DFT results

## trigonal Mn2CaK3Br9 (P-3m1)
r2SCAN+U+rVV10 results
me*: 1.30 m₀

## orthorhombic La2BaGeN4 (Cmcm)
r2SCAN results
me*: 0.48 m₀

## Ac5As2O10Cl (C2/m)
r2SCAN results
me*: 0.81 m₀

## NpI2Cl5 (P-1)
r2SCAN+rVV10 results
me*: 0.74 m₀

## K2AcUS4 (P2/m)
r2SCAN+rVV10 results
me*: 0.49 m₀

## AuRuF6 (R-3)
r2SCAN results
me*: 2.50 m₀

## orthorhombic HfBi2S5 (Cmcm)
r2SCAN+rVV10 results
me*: 0.74 m₀

## orthorhombic ZnCeBa2S5 (Cmc2_1)
r2SCAN+rVV10 results
me*: 29.00 m₀

## monoclinic C10H6O4 (P2_1/c)
r2SCAN+rVV10 results
me*: 3.20 m₀

## triclinic CsPTeO5 (P-1)
r2SCAN results
me*: 2.00 m₀

## orthorhombic AuHgNaSe2 (Pccm)
r2SCAN+rVV10 results
me*: 0.36 m₀

## Bi2TeSeI2 (Pm)
r2SCAN+rVV10 results
me*: 0.28 m₀

## triclinic Rb3SbH2 (P-1)
r2SCAN+rVV10 results
me*: 0.43 m₀

## Rb2KCoH6 (Fm-3m)
r2SCAN results
me*: 0.88 m₀

## monoclinic NaH3Se2O6 (Pc)
r2SCAN results
me*: 2.40 m₀

## C11H10N4O3S2 (P-1)
r2SCAN+rVV10 results
me*: 8.20 m₀